First-principles data

formula, functional, remark, standard deviation over sites beside voids of the effective correlation energy U [eV]
interstitial O₂ molecule in a-InGaZnO of composition In:Ga:Zn = 10:1:1, hybrid DFT (HSE06), "a learned potential made the glass; not checked against measurements, and a related check on crystals missed", 0.42
an interstitial O2 molecule in amorphous In-Ga-Zn oxide (In:Ga:Zn = 1:1:4), hybrid DFT (HSE06), "a learned potential made the glass; not checked against measurements, and a related check on crystals missed", 0.32
molecule of O₂ occupying an interstice in an amorphous oxide of Ga and Zn in the atomic ratio 1:5, DFT (r2SCAN), "a learned potential made the glass; not checked against measurements, and a related check on crystals missed", 0.25
an interstitial O2 molecule in amorphous In-Ga-Zn oxide (In:Ga:Zn = 2:3:1), DFT (r2SCAN), "a learned potential made the glass; not checked against measurements, and a related check on crystals missed", 0.34